formula  symmetry  system  theory  remark  result  measured
Sr2TiPbO6  P4/mmm, #123  -  MACE-MPA-0 (machine-learned potential)  -  formation energy -2.5 eV/atom  -
Ga2PN  P-4m2, #115  -  PBE  without LO-TO splitting  highest zone-center phonon 475 cm-1  -
MnBi2Te4  -  atomically thin sheet  HSE06  -  ionization potential 5.2 eV  -
Ga2O3 (gallium oxide)  R-3, #148  on the lattice of Al2O3  PBEsol  -  shear modulus (Hill average) 115.6 GPa; Young's modulus (Hill average) 307.5 GPa; elastic constant C11 541.5 GPa; elastic constant C12 263.7 GPa; elastic constant C13 197.2 GPa  unstrained Ga2O3 (β, C2/m): shear modulus 88 GPa (single crystal), Young's modulus 261 GPa (single crystal, nanomechanical resonators)
Au3Ag2Sn  C2/m, #12  +2.4% biaxial strain in the (001) plane  LDA  -  density of states within about 0.2 eV of the Fermi level 0.266 states/eV per atom; mean in-plane stress, positive in tension 4.396 GPa  -
NdS (neodymium monosulfide)  Fm-3m, #225  -1.2% uniaxial strain along [001]  PBE  without LO-TO splitting  highest zone-center phonon 257 cm-1  -
HfNiSi2  Pmn2_1, #31  -  r2SCAN  doubtful: it includes the strain energy of another functional's geometry  formation energy -0.6 eV/atom  -
SnSi3O8  C2, #5  -  MACE-MPA-0+D3(BJ) (machine-learned potential)  -  bulk modulus 13 GPa  -
AlNbO4 (aluminum niobate)  P-4m2, #115  -  LDA  doubtful  hole mass (harmonic mean over directions) 1.059 m_e  -
CdPbO2  P4mm, #99  -  LDA  doubtful: it includes the strain energy of another functional's geometry  formation energy -1.1 eV/atom  -
HfSSe  -  atomically thin sheet  LDA  doubtful: the result may have an error that comes from the set-up or the analysis  electron effective mass 0.62 m_e  -
W3HfS8  P-6m2, #187  -3% biaxial strain in the (0001) plane  GFN1-xTB (tight binding)  -  volume 17 Å³/atom  -